Task: estimate the HSE06 on r2SCAN geometries result for an O atom (bonded to 3 In and 1 Ga; 3.22 Å from the defect) at interstitial H (charge -1; as H on metal; nearest metals Zn at 1.7 Å, In at 1.8 Å, Zn at 2.9 Å, Ga at 3.2 Å and In at 3.4 Å) in amorphous InGaZnO4 (cooled at 270 K/ps) (remark: such values missed their lab check; a learned potential made the glass; usually not the lowest form at this charge; includes a lasting rearrangement of the glass).
Answer: ¹⁷O C_Q 3.05 MHz